formula  symmetry  system  functional  remark  formation enthalpy [eV]
rhombohedral Hf6NbC7  R-3m, #166  neutral carbon vacancy defect (VC) (site 4 of 4), 42-atom supercell, elemental reference states  MACE-MPA-0 (machine-learned potential)  -  1.45
trigonal GaAl2N2As  P3m1, #156  neutral nitrogen vacancy defect (VN) (site 1 of 4), 48-atom supercell, elemental reference states  BEEF-vdW  doubtful: it includes the strain energy of another functional's geometry  1.89
CuAuSn  F-43m  neutral Sn-on-Au antisite, 24-atom cell, from the pure elements  r²SCAN+rVV10  doubtful: it includes the strain energy of another functional's geometry  0.08
Mg15Bi  P-6m2  neutral Mg vacancy (site 4 of 5), 32-atom cell, Bi-rich  mBEEF  doubtful: it includes the strain energy of another functional's geometry  0.61
trigonal Ba3ScTa2O9  P-3m1, #164  neutral interstitial oxygen (O_i), 30-atom supercell, elemental reference states  GGA-PBEsol  -  -1.06
cubic ZrCoZnIn  F-43m, #216  neutral indium antisite on the zinc site (InZn), 32-atom supercell, elemental reference states  GGA-PBEsol  -  0.97
Sc3Pd2NiSn3  P-62m  neutral Sn-on-Pd antisite, 27-atom cell, from the pure elements  r2SCAN meta-GGA  -  2.30
hexagonal YCuSi  P6_3/mmc, #194  neutral yttrium vacancy defect (VY), 24-atom supercell, elemental reference states  r2SCAN meta-GGA  -  4.67
tetragonal Mn6GeSi  P4/mmm, #123  neutral manganese vacancy defect (VMn) (next to 4 Ge and 8 Mn), 32-atom supercell, elemental reference states  PET-OMat-S (machine-learned potential)  -  1.49
cubic ScRhCoIn  F-43m, #216  neutral scandium antisite on the rhodium site (ScRh), 32-atom supercell, elemental reference states  HSE06 hybrid DFT  doubtful: it includes the strain energy of another functional's geometry  -1.14
triclinic Hg6SSe2Te3  P1, #1  neutral selenium antisite on the tellurium site (SeTe) (site 1 of 3), 36-atom supercell, elemental reference states  DFT-LDA  doubtful: it includes the strain energy of another functional's geometry  -0.04
tetragonal BPSe4  I-4, #82  neutral selenium antisite on the boron site (SeB), 30-atom supercell, elemental reference states  MACE-MPA-0 (machine-learned potential)  -  0.94
tetragonal Ca2Pt3CuAl4  P-4m2, #115  neutral aluminum vacancy defect (VAl) (site 1 of 3), 30-atom supercell, elemental reference states  MACE-MPA-0 (machine-learned potential)  -  2.07
BaLaAuTe3  P21/m  neutral Au-on-Te antisite (next to 1 Au), 24-atom cell, from the pure elements  GGA-PBEsol  -  2.23
tetragonal KAuSe2  P4/mbm, #127  neutral selenium vacancy defect (VSe), 32-atom supercell, elemental reference states  r2SCAN meta-GGA  -  1.68
monoclinic PbCdOCl2  P2_1/c, #14  neutral chlorine vacancy defect (VCl) (2-fold site), 40-atom supercell, elemental reference states  r²SCAN+rVV10  doubtful: it includes the strain energy of another functional's geometry  3.89